[r²SCAN] ordered Ge₀.₅Si₀.₅O₂ (C2), point defect Fᵢ⁰, 36-atom host supercell: net spin magnetization integrated over the cell = 1 μ_B, highest spin moment of any atom = 0.476 μ_B
[LDA (VWN)] GeSb₂Se₄, point defect As_Se (next to 3 Sb) in a sheet, with 25% arsenic and +2.4% equibiaxial strain in the sheet plane (remark: doubtful): net spin magnetization integrated over the cell = 0.000 μ_B, highest spin moment of any atom = 0.000 μ_B
[PBE+D3(BJ)] Bi₂GeO₅ (Cmc2₁), point defect Fᵢ⁰, 32-atom host supercell: net spin magnetization integrated over the cell = 1 μ_B, highest spin moment of any atom = 0.296 μ_B
[rSCAN] B₂PN (P-4m2), point defect O_P, 1-in-8 replacement: net spin magnetization integrated over the cell = 1 μ_B, highest spin moment of any atom = 0.079 μ_B
[LDA] SrCa₂F₆ (I4/mmm), point defect In_Ca, 25% In doping (remark: doubtful): net spin magnetization integrated over the cell = 0.042 μ_B, highest spin moment of any atom = 0.021 μ_B
[r²SCAN] zinc metastannate (R32), point defect V_Sn⁰, 40-atom host supercell: net spin magnetization integrated over the cell = 4.001 μ_B, highest spin moment of any atom = 0.380 μ_B
[PBEsol] β-germanium nitride (P6₃/m), point defect V_Ge⁰, 28-atom host supercell: net spin magnetization integrated over the cell = 4 μ_B, highest spin moment of any atom = 0.733 μ_B
[BLYP] ordered ScIn₀.₅Al₀.₅O₃ (R3), point defect V_Sc⁰ (site 2 of 2), 40-atom host supercell: net spin magnetization integrated over the cell = 3 μ_B, highest spin moment of any atom = 0.530 μ_B
[PBEsol] B6P (R-3m), neutral P vacancy, 28-atom cell: net spin magnetization integrated over the cell = 0.908 μ_B, highest spin moment of any atom = 0.219 μ_B
[PBEsol] BiSbSeTe₂, point defect Zn_Sb in a sheet, 14.3% Zn doping (remark: doubtful): net spin magnetization integrated over the cell = 0.045 μ_B, highest spin moment of any atom = 0.002 μ_B
[r²SCAN] strontium sulfite (P2₁/m), S-site vanadium, 1-in-6 replacement: net spin magnetization integrated over the cell = 1 μ_B, highest spin moment of any atom = 0.543 μ_B
[PBE+D3(BJ)] ordered In₀.₅Ga₀.₅Se₀.₅Te₀.₅ (P3m1), point defect Sb_Te (next to 3 Ga), 1-in-8 replacement (remark: doubtful): net spin magnetization integrated over the cell = 0.317 μ_B, highest spin moment of any atom = 0.025 μ_B